Calculated properties

* anatase TiO2, (001) film at -3% biaxial strain, space group I41/amd, the ideal anatase cell's axes a ≤ b: PBEsol on r2SCAN+rVV10 geometries (remark: not checked against measurements) average titanium Born charge along a 6.54 e, mean Ti BEC along b 6.54 e, average Born effective charge of Ti along the c axis 5.47 e, average oxygen Born charge along a -3.27 e, mean O BEC along b -3.27 e, average Born effective charge of O along the c axis -2.74 e
* rutile-type TiO2 with 1 S substituted for O per 8 formula units, stress-free, space group Cm, the ideal rutile cell's axes a ≤ b: PBEsol on r2SCAN+rVV10 geometries (remark: not checked against measurements) average titanium Born charge along a 5.60 e, mean Ti BEC along b 5.57 e, average Born effective charge of Ti along the c axis 7.35 e, average oxygen Born charge along a -2.85 e, mean O BEC along b -2.81 e, average Born effective charge of O along the c axis -3.74 e
* rutile TiO2/HfO2 (001) superlattice, 5/1 cation-plane sequence, zero-stress C2/m structure, ideal rutile axis convention, a ≤ b: PBEsol on r2SCAN+rVV10 geometries (remark: not checked against measurements; the rutile cell can't hold a distortion that may lower it) average titanium Born charge along a 6.07 e, mean Ti BEC along b 6.07 e, average Born effective charge of Ti along the c axis 7.22 e, average hafnium Born charge along a 5.72 e, mean Hf BEC along b 5.72 e, average Born effective charge of Hf along the c axis 7.47 e
* (La + Sb)-doped rutile TiO2 (8-f.u. cell, Ti sites substituted with 1 La and 1 Sb), space group C2, lowest-energy configuration sampled, fully relaxed at zero pressure, a ≤ b in the parent rutile frame: PBEsol on r2SCAN+rVV10 geometries (remark: not checked against measurements; the rutile cell is partly reconstructed; functionals give different forms of the rutile cell) average titanium Born charge along a 5.34 e, mean Ti BEC along b 5.34 e, average Born effective charge of Ti along the c axis 5.87 e, average antimony Born charge along a 5.35 e, mean Sb BEC along b 5.35 e, average Born effective charge of Sb along the c axis 5.40 e